Simulation summary

Calculations on an interfacial O-vacancy–NH complex at the orthorhombic HfO<sub>2</sub>(100)/amorphous SiO<sub>2</sub> interface (0.7 Å into the orthorhombic HfO2 from interface 1) with HSE06 (remark: one site in one model; a lower state of another sort isn't counted; not checked against measurements) yield a passivation reaction energy (negative if exothermic) exchanging atoms with N2 molecules and H2 molecules (Fermi level at mid-gap of orthorhombic HfO2) of 0.18 eV and a passivation reaction energy (negative if exothermic) from NH3, releasing H2 (Fermi level at mid-gap of orthorhombic HfO2) of 1.29 eV.